DFT results

Calculations on the Li–C complex (Liᵢ–C_O) in alpha-quartz SiO₂ (net spin 1 μB at charge +2 and 2 μB at charge +1, in a metastable form at charge +1) with HSE (remark: one charge is never the lowest (negative U); the pair isn't bound at some charges) yield a mass-weighted displacement ΔQ between the charge states (+2/+1) of 8.85 amu^½ Å and a largest displacement of an atom between the charge states (+2/+1) of 1.05 Å. With HSE, we obtain for a substitutional vanadium impurity at the Ga site in zinc-blende GaSb (F4̄3m) (in its lowest form at each charge) (remark: not checked against measurements) a lowest principal value of the elastic dipole (positive if it expands the crystal) (charge -1, Fermi level at the valence band top) of 0.5 eV, a middle principal value of the elastic dipole (positive if it expands the crystal) (charge -1, Fermi level at the valence band top) of 0.5 eV and a highest principal value of the elastic dipole (positive if it expands the crystal) (charge -1, Fermi level at the valence band top) of 4.4 eV. Calculations on a free-standing 1.12 nm thick (10-10) film of MoP (P6̄m2) (8 atomic layers, unlike faces with the top one P-terminated, with 9.7 O atoms/nm² adsorbed in an ordered layer on the top face, 300 K, current along [1-210]) with PBEsol + non-self-consistent spin-orbit coupling on rescaled r²SCAN geometries (remark: not checked against measurements) yield a ballistic conductance per width of 7.30 G₀/nm, a ballistic conductance per cross-sectional area of 0.508 ×10¹⁵ S/m², a ratio to the bulk's ballistic conductance per area of 0.809, a ratio to the bulk's conductivity (at the same constant relaxation time) of 0.597 and a ratio to the clean film's ballistic conductance (along the same crystal direction) of 0.909. With GGA-PBEsol, we obtain for monoclinic P21/c ZrO₂ co-doped with Ga (9.38%) and V (9.38%) on the cation sublattice (stress-free, one quasi-random Zr26Ga3V3O64 cell) (remark: not checked against measurements; the polar phase is strongly distorted) an energy relative to the polar Pca21 phase of -40.0 meV per formula unit. Calculations on an Al atom (bonded to 4 O at 1.71 to 1.78 Å; 4.9 Å from the defect's centre; 0.9 Å into the amorphous Al2O3 from the interface) at an O vacancy with added H (charge +3; 2.1 Å into the amorphous InGaZnO4 from the interface) in a stack of Al₂O₃ on InGaZnO₄ (both amorphous) with r²SCAN ΔSCF on HSE06 geometries (remark: atoms' shifts narrowly missed their lab check; one small model of the interface; includes a wider rearrangement of the stack; an unsure alignment; atoms move off their sites; the passivant doesn't stay bonded at the defect; the frozen core made Al's shifts 12% off in test molecules) yield a core-level Al 2p binding-energy shift (relative to the same atom without the defect) of 0.42 eV. With r²SCAN, we obtain for cubic rocksalt (B1) GaN with lithium and titanium substituting 2.08% and 4.17% of the cations, respectively (stress-free, one quasi-random Ga45Ti2LiN48 cell) (remark: the same calculation in r2SCAN+rVV10 missed its lab check) an energy relative to the wurtzite phase of 838.0 meV per formula unit. Calculations on a surface Hf atom (bonded to 6 O, and to O of the adsorbate; 1.1 Å below the adsorbate-free surface's top heavy atom) beside intact adsorbed SiMe3(OMe) on bare, unpassivated (1̄11) surface of the monoclinic polymorph of HfO₂ (coverage 0.76 per nm²) with r²SCAN ΔSCF on r²SCAN+rVV10 geometries (remark: its lab check passed, but had no case like this; its calibration, in a metal, may not carry over; less sure for a transition metal in a compound) yield a core-level Hf 4f7/2 binding energy (from the vacuum level of the adsorbate-free surface, calibrated to one measured line) of 21.90 eV. Calculations on Pca2₁ HfO₂ with 3.12% Y on cation sites and 1.56% F on anion sites (stress-free, one quasi-random Hf31YO63F cell) with r²SCAN+rVV10 (remark: not checked against measurements) yield a mean optical permittivity of 4.68. With r²SCAN+rVV10, we obtain for a 6-atom Re cluster on bare GaN(10-10) (lowest heaped or upright form) a shortest Re-Re distance within the cluster of 2.24 Å, a shortest distance to a surface N atom of 1.95 Å, a net Bader charge on the cluster of 1.14 e, a net Hirshfeld spin moment on the cluster of 2.0 μB and an adhesion energy against the free cluster frozen in this shape (positive if bound) of 12.18 eV. With r²SCAN, we obtain for an O atom (bonded to 2 Ga and 2 Zn at 1.93 to 2.15 Å) in amorphous mixed oxide of indium, gallium and zinc in the atomic proportions 1:2:1 (defect-free, quenched sample 7) (remark: such values missed their lab check; a learned potential made the glass) a quadrupole coupling C_Q of ¹⁷O of -4.20 MHz and a field-gradient asymmetry η of 0.21. Calculations on a substitutional Li impurity at the Zn site (Li_Zn) in MgZnO₂ (Pmc2₁) (an ordered alloy) with HSE (remark: a lower state may be missing; a charge may not be stable; not checked against measurements) yield a zero phonon line (electron capture at charge 0) of 3.20 eV, a relaxation energy (electron capture at charge 0) of 1.16 eV, a mean phonon energy (electron capture at charge 0) of 54 meV, a lower bound on the Huang Rhys factor (electron capture at charge 0) of 21.5, a classical barrier to nonradiative capture (electron capture at charge 0) of 0.90 eV and an emission peak if radiative (electron capture at charge 0) of 2.04 eV. With RPBE//r²SCAN+rVV10, we obtain for the etch step *NH2 + *NH → *N + NH3(g) (NH3 forming from NH2 and a neighbouring NH; once the site has reacted with 3 HCl) on clean (001)-oriented β-Mo₂N slab (1.44 nm² cell) (remark: not checked against measurements; its electronic state is in doubt; r2SCAN+rVV10's magnetism here may be an artefact; the initial surface may have a lower form; the surface is metastable, as it has a lower form) an activation barrier of 1.62 eV and a reverse barrier (from the adsorbed products) of 1.56 eV. With r²SCAN on HSE06 geometries, we obtain for a substitutional Pd impurity at the Mg site (Pd_Mg) in rock-salt MgO (charge -1, spin 1/2, about D4h symmetry, nucleus: Mg with 6 O at 2.09 to 2.13 Å, 2.95 Å from the atom with the most spin, mean of 4 alike) a quadrupole coupling eQVzz/h of ²⁵Mg of -1.64 MHz and a net spin on the atom (in its Voronoi cell) of -0.002 electrons. Calculations on the reaction acac* + O* → CH3C(O)CHC(CH2)O* + OH* on Rh(100) (acac: acetylacetonate) with harmonic transition-state theory on optB88-vdW//rev-vdW-DF2 (remark: the same calculation in rev-vdW-DF2 missed its lab check on barriers) yield a log10 of the forward rate constant in s⁻¹ (200 °C, per site at unit coverages) of 4.2, a log10 of the forward rate constant in s⁻¹ (300 °C, per site at unit coverages) of 5.6, a log10 of the forward rate constant in s⁻¹ (400 °C, per site at unit coverages) of 6.6 and a log10 of the backward rate constant in s⁻¹ (300 °C, per site at unit coverages) of 3.4. Calculations on an O atom (of a hydroxyl; neighbours Ga at 1.87 Å (which has 4 O), Ga at 2.22 Å (5 O); H at 0.969 Å; 0.97 Å from the defect) at interstitial H (charge +1; as a hydroxyl; nearest metals Ga at 2.4 Å, Ga at 2.7 Å, Ga at 3.1 Å, Ga at 3.3 Å and Ga at 3.3 Å) in amorphous Ga₂O₃ (a-Ga₂O₃) (1 eV broadening, energy scale calibrated to ZnO's measured peak) with r²SCAN with half a core hole (remark: not checked against measurements; a learned potential made the glass) yield a peak cross-section of the O K-edge absorption (1st of 4 peaks) of 1.12 Mb, a peak cross-section of the O K-edge absorption (2nd of 4 peaks) of 0.92 Mb, a peak cross-section of the O K-edge absorption (3rd of 4 peaks) of 1.14 Mb and a peak cross-section of the O K-edge absorption (4th of 4 peaks) of 0.51 Mb. With r²SCAN, we obtain for an In atom (bonded to 5 O at 2.07 to 2.34 Å) in amorphous mixed oxide of indium, gallium and zinc in the atomic proportions 2:3:1 (defect-free, quenched sample 8) (remark: such values missed their lab check, which had only other elements; a learned potential made the glass) a quadrupole coupling C_Q of ¹¹⁵In of 300 MHz and a field-gradient asymmetry η of 0.45.